| crystal | symmetry | experiment | theory | formation energy [eV per atom] |
|---|---|---|---|---|
| RbNaSnS2 | Pnma, No. 62 | - | r2SCAN+rVV10 | -1.1 |
| Li3NiO3 | P312 | - | DFT-r2SCAN | -1.6 |
| Li3TlTiSe4 | P-43m, No. 215 | - | r2SCAN+rVV10 | -1.2 |
| LuTaO4 | P4/nbm, No. 125 | - | DFT-PBE | -3.0 |
| Ce3PbB | Pm-3m, No. 221 | - | DFT-PBE | -0.2 |
| TiV2O6 | Pmn2_1, No. 31 | - | r2SCAN+U | -2.7 |
| ScTi3S6 | P1, No. 1 | - | DFT-r2SCAN | -1.8 |
| Fe5B3 | I4/mcm | - | DFT-r2SCAN | -0.2 |
| K3NaO2 | P-4m2 | - | DFT-r2SCAN | -1.2 |
| UB | R-3m | - | DFT-r2SCAN | -0.3 |
| Ra3Cd2O3S2 | R3m | - | r2SCAN+rVV10 | -2.0 |
| Ca2Ga2SiO6(OH)2 | I-42m, No. 121 | - | r2SCAN+rVV10 | -2.5 |
| Ca2Y2Sb2O | I4/mmm, No. 139 | - | r2SCAN+rVV10 | -1.7 |
| ordered Mg1.5Zn1.5N2 | I2_13, No. 199 | - | DFT-HSE06 | -0.4 |
| MoCoB | Pnma, No. 62 | - | DFT-r2SCAN | -0.4 |
| EuCN2 | R-3m | - | DFT-r2SCAN | -0.9 |
| LiHo(CN2)2 | Pnnm, No. 58 | - | r2SCAN+rVV10 | -0.9 |
| Ba2EuMg3Ag3 | Amm2, No. 38 | - | DFT-PBE | -0.2 |
| W4Re2C5 | R-3m, No. 166 | - | DFT-r2SCAN | -0.1 |
| (C6O2Cl4)(Cl2) | C2/m | - | r2SCAN+D4 | -0.2 |
| Mn4PbBi3 | P6_3/mmc, No. 194 | - | DFT-r2SCAN | 0.0 |
| MnPdF4 | Pnc2, No. 30 | - | r2SCAN+U | -2.2 |
| NiMnSbO6 | C2/m | - | DFT-r2SCAN | -1.5 |
| KGaGeAs2 | P6_3mc, No. 186 | - | DFT-r2SCAN | -0.4 |
| MgZn2P2 | P42/nmc | - | DFT-r2SCAN | -0.4 |
| BaSe | P63/mmc | BaSe (Fm-3m): formation enthalpy -89 kcal/mol (298.15 K) | r2SCAN+rVV10 | -2.2 |
| Pd6Sn2B | Fm-3m | - | DFT-r2SCAN | -0.4 |
| Sr2BC2N2(CN) | C2, No. 5 | - | DFT-r2SCAN | -0.4 |
| CsTaN2Br6 | I-4m2 | - | r2SCAN+rVV10 | -1.1 |
| Hf3Ni3SbAs3 | R3c, No. 161 | - | DFT-r2SCAN | -0.8 |
| VMo4B14 | P-6m2, No. 187 | - | DFT-PBE | -0.4 |
| CaNiGe | Pnma | - | DFT-r2SCAN | -0.5 |